Calculated properties

monoclinic CaLi2Br4 (#12), (010)-oriented surface, film thickness 8.5 Å
functional: r²SCAN
E_vac − E_CBM: 2.0 eV

SrCrNiP2 (I-4m2), neutral Cr vacancy, 25-atom cell
functional: PBEsol+DMFT
largest lasting magnetic moment of any d shell in the paramagnetic regime: 0.535 Bohr magnetons
maximum instantaneous local moment of a d shell: 2.041 Bohr magnetons

TaVB4 (P6/mmm), (11-20) surface, 4.6 Å film
functional: optB88-vdW
E_vac − EF: 5.5 eV

trigonal Zn3CuSc3Si2 (#157), indium incorporated on the silicon sublattice, 1-in-6 replacement
functional: HSE06
electronic DOS in a window of about ±0.4 eV centered on the Fermi energy: 0.248 states/eV per atom

TaV2SnS8 (P2/m)
functional: r2SCAN+D3(BJ)
electronic DOS in a window of about ±0.4 eV centered on the Fermi energy: 0.358 states/eV per atom
spin polarization P close to the Fermi level: 81.26 %
largest atomic spin magnetic moment: 1.595 Bohr magnetons

monoclinic Ga3P2As (#12), neutral phosphorus vacancy (next to 1 As and 3 Ga), 36-atom supercell, referenced to the pure elements
functional: r²SCAN
formation energy E_f: 2.7 eV

monoclinic TaZr3Se8 (#12)
functional: r2SCAN+D3(BJ)
volume per atom: 25 Å3/atom

monoclinic HfGa2Cd3O8 (#8), neutral oxygen vacancy (site 2 of 8), 28 atoms per supercell
functional: HSE12
remark: doubtful
calculated largest gap near EF: 1.278 eV

rhombohedral CuRh4 (#166), (10-11)-oriented surface, film thickness 6.9 Å
functional: r²SCAN
electronic DOS in a window of about ±0.2 eV centered on the Fermi energy: 1.488 states/eV per atom

rhombohedral CoCdC2O6 (#148)
functional: HSE06
calculated largest gap near EF: 4.475 eV
calculated energy gap between occupied and unoccupied states: 4.475 eV
largest atomic spin magnetic moment: 2.731 Bohr magnetons

tetragonal Cr5V4 (#139), (110)-oriented surface, film thickness 6.1 Å
functional: HISS
E_vac − EF: 5.0 eV

B2 ruthenium monoaluminide, antimony incorporated on the aluminum sublattice, 6.25% Sb substitution
functional: v2-sregTM
electronic DOS in a window of about ±0.4 eV centered on the Fermi energy: 0.711 states/eV per atom

orthorhombic NiCN2 (nickel cyanamide) (#63), oxygen incorporated on the nitrogen sublattice, 1-in-16 replacement
functional: r²SCAN
remark: doubtful
substitution energy E_sub: -0.5 eV

cubic Rh7Nb (#225), neutral interstitial carbon, 32 atoms per supercell
functional: PBEsol
electronic DOS in a window of about ±0.4 eV centered on the Fermi energy: 1.012 states/eV per atom

AgCd2GaSe4 (I-42m), (100) surface, 12.0 Å film
functional: PBEsol
surface energy γ: 0.6 J/m2

monoclinic PdNb (#12), (100)-oriented surface, film thickness 9.1 Å
functional: MS1
E_vac − EF: 4.3 eV

tetragonal RuVNb4 (#123)
functional: r²SCAN
E_form: -0.1 eV per atom

tetragonal IrCs3O4 (#139), platinum incorporated on the iridium sublattice, 1-in-4 replacement
functional: optB88-vdW
remark: doubtful: it includes the strain energy of another functional's geometry
substitution energy E_sub: 1.3 eV

RhInO3 perovskite, (100)-oriented surface, film thickness 8.1 Å
functional: r²SCAN
surface energy γ: 1.7 J/m2

rhombohedral AgPt2B (#160), (11-20)-oriented surface, film thickness 9.1 Å
functional: HSE06
electronic DOS in a window of about ±0.2 eV centered on the Fermi energy: 0.241 states/eV per atom

orthorhombic Au2RhNb2 (#71), neutral rhodium vacancy, 35 atoms per supercell
functional: r²SCAN
electronic DOS in a window of about ±0.4 eV centered on the Fermi energy: 0.765 states/eV per atom

monoclinic Y2MgTe4 (#12), (010)-oriented surface, film thickness 8.5 Å
functional: HSE06
mean nearest-neighbor separation: 2.880 Å
height difference between the highest and lowest nuclei in the film: 7.208 Å
shortest interatomic distance d_min: 2.807 Å

AlCr2B2 MAB phase, vanadium incorporated on the chromium sublattice, 10% V substitution
functional: PBEsol
electronic DOS in a window of about ±0.4 eV centered on the Fermi energy: 0.610 states/eV per atom

monoclinic Fe2CoSe4 (#12), (010)-oriented surface, film thickness 6.9 Å
functional: PBEsol
mean nearest-neighbor separation: 2.260 Å
height difference between the highest and lowest nuclei in the film: 5.449 Å
shortest interatomic distance d_min: 2.205 Å